crystal; space group; method; remark; ΔEf [eV atom⁻¹]
Mo3B4; Immm; HSE06; -; -0.45
MgCdZn4Te6; P3m1; WC; doubtful: it includes the strain energy of another functional's geometry; -0.46